orthorhombic Bi2RhLi [Cmcm, No. 63] by DFT-r2SCAN (remark: with most of the surface rearranged) -> ⟨γ⟩_Wulff 0.421 J/m2, percentage area of the main crystallographic form in the equilibrium habit 31 %, flatness of the crystal's equilibrium form 1.25, crystal elongation from the Wulff construction 1.47, equilibrium morphology sphericity 0.88, 5 nm particle formation energy -0.180 eV atom⁻¹
monoclinic TiNaRbO3 [C2/c, No. 15] by DFT-HSE06 -> enthalpy of formation -2.52 eV atom⁻¹
rhombohedral NiSi64 [R-3m, No. 166], Ru at the Si position (Ru(Si)) by r2SCAN, against HSE06's band edges -> acceptor ionization energy 0.86 eV, distance of the deepest charge transition level from the closer band edge 0.04 eV
orthorhombic CoVZr [Amm2, No. 38], (211) slab by DFT-r2SCAN -> surface energy per unit area 2.40 J/m2
AgCu2SbS4 [I-42m] by DFT-r2SCAN -> enthalpy of formation -0.26 eV atom⁻¹
gudmundite (FeSbS), Co at the Fe position (Co(Fe)) by the study of a defect (r2SCAN, against HSE06's band edges) -> E_f(defect) at E_F = (E_V + E_C)/2 for the most favorable chemical potentials -0.16 eV
triclinic Ni6O7 [P-1, No. 2], (104) slab by DFT-r2SCAN -> energy of adsorption of COOH (r²SCAN meta-GGA) -0.59 eV, energy of adsorption of HCOO (r²SCAN meta-GGA) -0.93 eV, ΔE_ad(COOH) − ΔE_ad(HCOO) from DFT with r²SCAN 0.34 eV
hexagonal Sc5Si3 [P6_3/mcm, No. 193], (0001) slab by r2SCAN+rVV10 -> work function Φ 2.73 eV